DFT results

Calculations on PbZrO$_3$ (Amm2) (+1.5% uniaxial strain along [001]) with HSE06 hybrid DFT yield a d$_{max}$ from Zr to its first coordination shell of 2.244 Å and a mean lateral strain ε$_{lat}$ of -0.342 %.
With r2SCAN meta-GGA, we obtain for Zr$_5$Tl (Cmmm) a d$_{max}$ from Zr to its first coordination shell of 3.231 Å.
With DFT (PBEsol), we obtain for Zr$_2$VN$_3$ (Immm) a d$_{max}$ from Zr to its first coordination shell of 2.270 Å.
Calculations on HfZr$_6$In (Amm2) (+1.6% uniaxial strain along [001]) with r2SCAN meta-GGA yield a d$_{max}$ from Zr to its first coordination shell of 3.379 Å and a mean lateral strain ε$_{lat}$ of -0.522 %.
Calculations on HfZrTi2Ni4Si4 (Cm) (+2.4% uniaxial strain along [100]) with r2SCAN meta-GGA yield a d$_{max}$ from Zr to its first coordination shell of 3.171 Å.
With r2SCAN meta-GGA, we obtain for Zr4InBi (Cmmm) a d$_{max}$ from Zr to its first coordination shell of 3.325 Å.
With r2SCAN+rVV10, we obtain for ZrHfSe2Te2 (P2/m) (+1.5% uniaxial strain along [100]) a d$_{max}$ from Zr to its first coordination shell of 2.901 Å and a mean lateral strain ε$_{lat}$ of -0.132 %.
With r2SCAN meta-GGA, we obtain for Zr$_6$CN$_5$ (C2/m) (+2% uniaxial strain along [010]) a d$_{max}$ from Zr to its first coordination shell of 2.354 Å and a mean lateral strain ε$_{lat}$ of -0.479 %.
With r2SCAN meta-GGA, we obtain for BaAl$_2$ZrO$_6$ (P2$_1$/c) (+1.2% biaxial strain in the (001) plane) a d$_{max}$ from Zr to its first coordination shell of 2.306 Å and a lattice strain perpendicular to the (001) planes of -1.200 %.
With r2SCAN meta-GGA, we obtain for Hf$_3$ZrC$_2$ (Pm) (-2% uniaxial strain along [010]) a d$_{max}$ from Zr to its first coordination shell of 2.330 Å and a mean lateral strain ε$_{lat}$ of 0.496 %.
With r2SCAN meta-GGA, we obtain for Pb$_3$ZrTiRuO$_9$ (Amm2) (+1.2% biaxial strain in the (100) plane) a d$_{max}$ from Zr to its first coordination shell of 2.237 Å and a lattice strain perpendicular to the (100) planes of -0.849 %.
Calculations on HfZrAg$_8$ (C2/m) (+2.4% uniaxial strain along [100]) with r2SCAN meta-GGA yield a d$_{max}$ from Zr to its first coordination shell of 3.011 Å and a mean lateral strain ε$_{lat}$ of -0.842 %.